gaseous Fe(dmbd)(CO)2, name: dicarbonyl(2,3-dimethylbutadiene)iron | ωB97X-D3(BJ) (remark: a ground state's spin is unsure) | max. Hirshfeld spin population per carbonyl ligand 0.06